First-principles data

Calculations on an arsenic–aluminum defect pair (AsSi–AlSi) in quartz (SiO₂) (space group P3₂21) (charge -1, spin 1/2, about C1 symmetry, nucleus: O with 1 Si at 1.61 Å and 1 As at 1.85 Å, 1.85 Å from the atom with the most spin) with HSE06 (remark: this charge is never the stable one) yield a p-orbital spin population in the atom's PAW sphere of 0.178 electrons.
With HSE06, we obtain for F on O's site next to a vacancy of O in monoclinic HfO2 (space group P21/c) (charge -2, spin 1/2, on the O site with 4 Hf at a mean 2.20 Å and the O site with 3 Hf at a mean 2.08 Å, about C1 symmetry, nucleus: O with 3 Hf at 2.02 to 2.11 Å, 3.63 Å from the atom with the most spin) a p-orbital spin population in the atom's PAW sphere of 0.007 electrons.